Simulation summary

Compound & Space group & Case & Theory & Remark & ΔE$_{f}$ [eV] \\
\hline
pyrite-type CdSe$_{2}$ & Pa-3 & V$_\text{Se}^{×}$, 24-atom supercell, Se-rich conditions & PBE+D3(BJ) & doubtful: it includes the strain energy of another functional's geometry & 0.90 \\
TiHfCN & P4/mmm & C$_\text{N}^{×}$, +0.5% biaxial strain in the (001) plane of the ordered structure, 32-atom supercell, referenced to the pure elements & PBE & - & 1.67 \\
ordered PtSe$_{1.25}$Te$_{0.75}$ & P3m1 & Pt$_\text{Te}^{×}$ (site 2 of 3), relative to the pure elements, supercell of 36 atoms & PBE+D3(BJ) & - & 1.19 \\
MgZnAl$_{4}$O$_{8}$ & Cm & V$_\text{O}^{×}$ (site 1 of 8), relative to the pure elements, supercell of 28 atoms & PBE & - & 6.31 \\
rutile-type iridium(IV) oxide & - & O$_\text{i}^{×}$, 24-atom supercell, Ir-rich conditions & LDA & doubtful: it includes the strain energy of another functional's geometry & 4.07 \\
ordered Zr$_{0.5}$Ti$_{0.5}$N & P4/mmm & V$_\text{N}^{×}$ (next to 4 Ti and 2 Zr), (001) biaxial strain ε = +1.5%, 32-atom cell, relative to the pure elements & PBEsol & - & 2.70 \\
Ti2CN & P-1 & neutral C vacancy, 32-atom cell, from the pure elements & PET-OMAD-S (machine-learned potential) & - & 1.13 \\
TiRu$_{3}$O$_{8}$ & R-3 & V$_\text{O}^{×}$ (next to 2 Ru and 1 Ti), relative to the pure elements, supercell of 24 atoms & MACE-MPA-0 (machine-learned potential) & - & 2.77 \\
ordered PbS$_{0.5}$Se$_{0.5}$ & R-3m & V$_\text{S}^{×}$, relative to the pure elements, supercell of 28 atoms & LDA & doubtful: it includes the strain energy of another functional's geometry & 2.51 \\
Mo4S3Se4Te & P3m1 & neutral S vacancy (site 1 of 3), 48-atom cell, from the pure elements & MACE-MPA-0+D3(BJ) (machine-learned potential) & - & 3.35 \\
K2ZrO3 & Pnma & neutral He interstitial, 24-atom cell, from the pure elements & TPSS & doubtful: it includes the strain energy of another functional's geometry & 0.74 \\
ordered Hf$_{0.5}$Zr$_{0.5}$Mo$_{2}$ & F-43m & V$_\text{Mo}^{×}$, relative to the pure elements, supercell of 24 atoms & PBEsol & - & 3.43 \\
Cd8S7Se & Cmmm & neutral S vacancy (site 2 of 3), 32-atom cell, from the pure elements & LDA & doubtful: it includes the strain energy of another functional's geometry & 2.09 \\
Zn4HfSiO8 & I-4 & neutral Si interstitial, 28-atom cell, from the pure elements & MACE-MPA-0 (machine-learned potential) & - & 2.33 \\
Nb$_{2}$CN & P3m1 & V$_\text{C}^{×}$, relative to the pure elements, supercell of 36 atoms & r²SCAN & - & 0.78 \\
stannite-type copper iron tin selenide & - & C$_\text{i}^{×}$, relative to the pure elements, supercell of 32 atoms & PBEsol & - & 3.15 \\
Zr$_{3}$SiO$_{8}$ & P-43m & V$_\text{O}^{×}$ (4-fold site), relative to the pure elements, supercell of 48 atoms & r2SCAN+rVV10 & doubtful: it includes the strain energy of another functional's geometry & 6.59 \\
Sn3Ge7 & Cm & neutral Ge vacancy (site 2 of 7), 30-atom cell, Sn-rich & PET-OMat-S (machine-learned potential) & - & 2.16 \\
BaCa2PbO & P4/mmm & neutral Ba vacancy, 30-atom cell, from the pure elements & PBE & - & 1.60 \\
BaLiAgGeSe$_{4}$ & I-4 & Se$_\text{Ge}^{×}$, relative to the pure elements, supercell of 32 atoms & PET-OMat-S (machine-learned potential) & - & 2.19 \\
diantimony tritelluride & - & Sb$_\text{Te}^{×}$ (3-fold site) in a sheet, biaxial ε$_{∥}$ = -2%, cell size 45 atoms, Sb-rich chemical potentials & PET-OMat-S+D3(BJ) (machine-learned potential) & - & 0.58 \\
MgZn$_{2}$O$_{3}$ & P2/m & H$_\text{i}^{×}$, relative to the pure elements, supercell of 48 atoms & PBEsol & doubtful: it includes the strain energy of another functional's geometry & 1.57 \\
TiTaAl6 & P4/mmm & neutral Ti vacancy, 32-atom cell, from the pure elements & r²SCAN & - & 2.88 \\
TaWS$_{3}$Te & P3m1 & V$_\text{Te}^{×}$, relative to the pure elements, supercell of 24 atoms & LDA & doubtful: it includes the strain energy of another functional's geometry & 2.59 \\
Heusler LiPd$_{2}$Ge & - & V$_\text{Pd}^{×}$, relative to the pure elements, supercell of 32 atoms & PET-OMAD-S (machine-learned potential) & - & 1.02 \\
titanium trialuminide & Cmmm & Al$_\text{Ti}^{×}$, 36-atom supercell, Ti-rich conditions & rev-vdW-DF2 & doubtful: it includes the strain energy of another functional's geometry & 1.43 \\
MoRu7 & Cmm2 & neutral Mo vacancy, 32-atom cell, Mo-rich & MACE-MPA-0 (machine-learned potential) & - & 2.97 \\
HfMoAs2 & Imm2 & neutral As vacancy (next to 4 Hf and 2 Mo), 36-atom cell, from the pure elements & PBEsol & - & 3.59 \\
Bi$_{2}$Sb$_{2}$Te$_{5}$Se & P1 & V$_\text{Te}^{×}$ (site 3 of 5), relative to the pure elements, supercell of 30 atoms & PBEsol & doubtful: it includes the strain energy of another functional's geometry & 1.69 \\
Hf$_{4}$C$_{3}$N & R-3m & N$_\text{C}^{×}$ (site 1 of 2), relative to the pure elements, supercell of 32 atoms & PBE & doubtful: it includes the strain energy of another functional's geometry & -2.04 \\
CuZnSe2 & R3m & neutral Se-on-Cu antisite, 28-atom cell, from the pure elements & PBEsol & - & 0.87 \\
Ti$_{2}$InC MAX phase & - & V$_\text{C}^{×}$, relative to the pure elements, supercell of 32 atoms & PBEsol & - & 3.39 \\